Calculated properties

compound; case; method; remark; result
[Cu(C6H5N3)2(H2O)]⁺(aq); "T-shaped, singlet, ligand bound by 2 ring N, protonated at ring N ×2; ligand, in any protonation state: benzotriazole"; B3LYP-D4/C-PCM with no outer waters; -; harmonic frequency of the highest-energy normal mode 3827 cm^-1
non-crystalline Ga2O3; "O atom (neighbours Ga at 1.90 Å (which has 4 O), Ga at 1.94 Å (4 O), Ga at 1.98 Å (5 O); 1.47 Å from the defect) at an O vacancy (charge +2; the missing O was bonded to 4 Ga; nearest metals Ga at 2.1 Å, Ga at 2.1 Å, Ga at 2.3 Å, Ga at 2.4 Å and Ga at 3.1 Å), 1 eV broadening, energy scale calibrated to ZnO's measured peak"; r2SCAN with half a core hole; "not checked against measurements; a learned potential made the glass"; "maximum cross-section σ_max of the 1st of 3 O K-edge absorption peaks 1.44 Mb; cross section at the 2nd of 3 maxima in the O K-edge NEXAFS 0.70 Mb; O K-edge XANES peak cross-section (peak 3 of 3) 0.82 Mb"
cubic Y2O3; pair made of germanium at the yttrium position and hydrogen at an interstitial site (Ge_Y–H_i), charge +2, C1 symmetry, atom: the defect's H, with 1 O and 3 Y as neighbours; r2SCAN meta-GGA; -; "largest eigenvalue of the on-site force-constant matrix (all other atoms held fixed) 38.2 eV/Å²; on-site IFC (intermediate axis, other atoms fixed) 3.22 eV/Å²; on-site force constant along the softest direction (all other atoms fixed) 2.81 eV/Å²; EZP(H) − EZP(D) in the harmonic approximation 89 meV"
monoclinic (P21/c) ZrO2 where Al occupies 6.25% of the cation sites and Cl occupies 3.12% of the anion sites; stress-free, one quasi-random Zr30Al2O62Cl2 cell; r2SCAN meta-GGA; -; "tr(ε^S)/3 (static, relative) 19.8; minimum principal static dielectric constant (clamped, constant strain) 16.8; intermediate principal value of the clamped static dielectric tensor 20.6; greatest principal value of the static relative permittivity tensor at zero strain change 22.0"